First-principles data

dissociation of adsorbed Mo(PF)F into adsorbed Mo(PF) and F on Mo(110) by r2SCAN+rVV10//rev-vdW-DF2 (remark: this method puts whole depositions too far uphill) → reaction energy with each species adsorbed separately 0.29 eV
Ir(111) bearing 1.0 terrace Br per nm², etch step *IrBr2 + *Br → IrBr3(g) (the Ir is an adatom, and takes Br from the terrace), 1.02 nm² cell by rev-vdW-DF2//r2SCAN+rVV10 (remark: not checked against measurements; the product is barely a minimum) → reaction energy with the adsorbed products as the final state 0.16 eV
methylated amorphous SiO2 (a model of SiOCH), with 2.8 Si-CH3 and 1.4 OH per nm², reaction [C2H3O2]* + Ru(EtCp)2 → EtCp* + [C2H3O2]Ru(EtCp) (Ru(EtCp)2 = bis(ethylcyclopentadienyl)ruthenium) at a full inhibitor layer of acetic acid (bound by AcOH + OH* → C2H3O2* + H2O; 0.7 per nm²), 1.45 nm² cell by optB88-vdW//r2SCAN+rVV10 (remark: not checked against measurements; one patch of a glass that a learned potential made; the slab may have a lower form) → ΔE, separated reactants → separated products 2.47 eV
Si(CH$_3$)$_3$(a) → Si(CH$_3$)$_2$(a) + CH$_3$(a) on the ruthenium (0001) surface by RPBE//rev-vdW-DF2 (remark: not checked against measurements) → reaction energy with each species adsorbed separately -0.43 eV
the reaction SiF2N(CH3)2* → N(CH3)2* + SiF2* on Ni/Si-terminated NiSi(111) by r2SCAN+rVV10//rev-vdW-DF2 (remark: not checked against measurements) → reaction energy with each species adsorbed separately 0.29 eV
Al(CH$_3$CH(CH$_2$)CH$_3$)3Cl* → Al(CH$_3$CH(CH$_2$)CH$_3$)3* + Cl* on the Al/Ni-terminated NiAl(110) surface by r2SCAN+rVV10//rev-vdW-DF2 (remark: this method puts whole depositions too far uphill) → reaction energy with each species adsorbed separately -0.21 eV
clean Cu(111), reaction SiH(NMe2)3 → SiH(NMe2)2* + NMe2* (SiH(NMe2)3 = tris(dimethylamino)silane), 0.88 nm² cell by r2SCAN+rVV10 (remark: not checked against measurements) → reaction energy from the separated reactants to the adsorbed products -0.99 eV
TiN(100) (clean surface), reaction GaCl3 → GaCl2* + Cl*, 1.16 nm² cell by rev-vdW-DF2//r2SCAN+rVV10 (remark: not checked against measurements; other bonds change too) → reaction energy from the separated reactants to the adsorbed products -3.26 eV
amorphous HfO$_2$ with 6.7 OH per 100 Å² of surface, reaction [C2H3O2]* + Hf(OtBu)4 → OtBu* + [C2H3O2]Hf(OtBu)3* (Hf(OtBu)4 = tetrakis(tert-butoxo)hafnium) at a full inhibitor layer of acetic acid (bound by AcOH + OH* → C2H3O2* + H2O; 6.7 per nm²), less one molecule per cell,, 1.19 nm² cell by optB88-vdW//r2SCAN+rVV10 (remark: not checked against measurements; one patch of a glass that a learned potential made; other bonds change too) → reaction energy from the separated reactants to the adsorbed products -1.05 eV
Si$_{0.5}$Ge$_{0.5}$(100)-2×1 with one H saturating the dangling bond of each dimer atom, etch step (*Si)Ge(OH)3 + H2O(g) → *SiH + Ge(OH)4(g) (H2O breaking the last Ge-Si back bond; once the site has reacted with 2 H2O), at the Ge that starts bonded to O at 1.78, O at 1.79, O at 1.80 and Si at 2.39 Å, whose 2.39 Å bond breaks, 1.22 nm² cell by HSE06-D3(BJ)//r2SCAN+rVV10 with a CCSD(T) cluster correction (remark: not checked against measurements; may include the relief of strain in an etched pit; one random arrangement of the alloy) → E(separated products) − E(separated reactants) 0.09 eV, reaction energy from separated reactants to adsorbed products -0.39 eV, energy required to desorb the volatile reaction product 0.48 eV
the reaction SiHCl3* → SiHCl2* + Cl* on Si-terminated PtSi(011) (axes b < a < c) by rev-vdW-DF2 (remark: not checked against measurements) → reaction energy with each species adsorbed separately -1.38 eV
amorphous Ta2O5 with 4.7 OH per nm², reaction O-H* + HfCp(NMe2)3 → O-Hf(C5H5)(NMe2)2* + HNMe2 (HfCp(NMe2)3 = (cyclopentadienyl)tris(dimethylamido)hafnium), 1.27 nm² cell by HSE06-D3(BJ)//r2SCAN+rVV10 (remark: not checked against measurements; one patch of a glass that a learned potential made; the slab has a lower form) → reaction energy from the separated reactants to the adsorbed products -2.84 eV, ΔE, separated reactants → separated products -1.96 eV, overall reaction energy, separated reactants to separated products (annealed surface) -2.08 eV, energy cost of desorbing the volatile by-product 0.88 eV
NH$_3$* + O* → NH$_2$* + OH* on Si-terminated tetragonal MoSi$_2$(112) by rev-vdW-DF2 (remark: not checked against measurements) → reaction energy with each species adsorbed separately -0.51 eV
clean W(110), reaction Hhfac → hfac* + H* (by O-H scission; Hhfac = hexafluoroacetylacetone (enol)), 1.13 nm² cell by RPBE//r2SCAN+rVV10 (remark: not checked against measurements) → reaction energy from the separated reactants to the adsorbed products, with the surface annealed -2.28 eV
clean Si(001)-(2×1) surface, reaction Ge2H6(g) → GeH3* + GeH3* (dissociative adsorption; the two halves go to facing atoms of two dimer rows) at whichever two nearby dimer atoms give the lowest path (bare Si and bare Si), 2.36 nm² cell by RPBE//r2SCAN+rVV10 (remark: not checked against measurements; a state with two lone dangling bonds may have a lower, spin-polarized form) → reaction energy from separated reactants to product -1.23 eV
otherwise hydrogen-terminated Ge(001) 2x1 surface, reaction H* + Cl* → HCl(g) (recombinative desorption) at the two atoms of one dimer (Ge-H and Sn-Cl), 2.56 nm² cell by RPBE//r2SCAN+rVV10 (remark: not checked against measurements) → reaction energy with products at infinite separation 1.29 eV, ΔE(ads. products), pre-desorption reaction energy 1.33 eV, energy needed to release the adsorbed product into the gas phase -0.05 eV
dissociation of adsorbed SiHCl into adsorbed SiCl and H on Rh(211) by RPBE//rev-vdW-DF2 (remark: not checked against measurements) → reaction energy with each species adsorbed separately -1.25 eV
reaction AlH(Cp)* → AlH* + (Cp)* on Al-terminated RuAl(100) by RPBE//rev-vdW-DF2 (remark: this method puts whole depositions too far uphill) → reaction energy with each species adsorbed separately -0.09 eV
CH$_3$NH* decomposition to CH$_3$N* + H* over Mo/N-terminated β-Mo$_2$N(001) by rev-vdW-DF2 (remark: not checked against measurements) → reaction energy with each species adsorbed separately -0.25 eV
reaction Si$_2$H$_6$* + Cl* → SiH$_3$SiH$_2$* + HCl* on Si-terminated TaSi$_2$(10$\bar{1}$2) by rev-vdW-DF2 (remark: not checked against measurements; an adsorbate has partly split) → reaction energy with each species adsorbed separately 1.00 eV
*MoF$_6$ + *SiH$_3$ → *MoF$_5$ + *SiH$_3$F on Si-terminated Mo$_3$Si(110) by optB88-vdW//rev-vdW-DF2 (remark: this method puts whole depositions too far uphill) → reaction energy with each species adsorbed separately -1.45 eV
the reaction Al(CH3)3I* + Cu* → Al(CH3)2I* + Cu(CH3)* on Al-terminated θ-CuAl2(001) by r2SCAN+rVV10//rev-vdW-DF2 (remark: this method puts whole depositions too far uphill; the surface itself rearranges) → reaction energy with each species adsorbed separately -0.31 eV
loss of one H atom from adsorbed C$_2$H$_5$ to the Al/Sc-terminated Al$_3$Sc(111) surface, leaving CH$_3$CH* and H* by optB88-vdW//rev-vdW-DF2 (remark: not checked against measurements) → reaction energy with each species adsorbed separately -0.37 eV
Pt(111) bearing 3.7 terrace Cl per nm², etch step *PtCl + *Cl → PtCl2(g) (the Pt is an adatom, and takes Cl from the terrace), 1.07 nm² cell by rev-vdW-DF2//r2SCAN+rVV10 (remark: not checked against measurements; its electronic state is in doubt; the open-shell product is less sure) → overall reaction energy to the desorbed products 2.75 eV, energy of the desorbed gaseous product relative to its adsorbed state 2.99 eV, desorption energy of the gaseous product from its lowest adsorbed form found 3.25 eV
the reaction CHC* → C2* + H* on Co(0001) by r2SCAN+rVV10//rev-vdW-DF2 (remark: not checked against measurements) → reaction energy with each species adsorbed separately 0.34 eV